DFT results

formula & functional & nearest-neighbour C_ads–Ru_surf distance [Å] & longest C–C bond in the adsorbed species [Å] \\
\hline
CH3CH2CH2C(ads) on Ru(10-11) & rev-vdW-DF2 & 2.13 & 1.53 \\